Calculated properties

| compound | space group | functional | formation energy from the elements [eV per atom] |
|---|---|---|---|
| Sr7Mn16GeF48 | P31m, #157 | DFT-HSE06 | -3.2 |
| Mg2HgSn3I12 | P-1, #2 | DFT-HSE06 | -0.7 |
| CaTmAu2 | Fm-3m, #225 | DFT-r2SCAN | -0.9 |
| Mg15V2O18 | C2/m, #12 | r2SCAN+U | -3.0 |
| BaLa3Ga4 | Pmmn, #59 | DFT-r2SCAN | -0.6 |
| LaPtIn | P-62m, #189 | DFT-r2SCAN | -1.1 |
| Mg4NiRh6Bi6 | Im-3m | r2SCAN+rVV10 | -0.2 |
| PtV2O6 | C2/c, #15 | r2SCAN+U | -1.9 |
| KCuHfS3 | Cmcm, #63 | DFT-r2SCAN | -1.5 |
| HfV10O27 | P1, #1 | DFT-HSE06 | -2.4 |
| Ni7O8 | Fm-3m, #225 | r2SCAN+U | -1.2 |
| SmCuAl3 | P4/nmm, #129 | DFT-r2SCAN | -0.5 |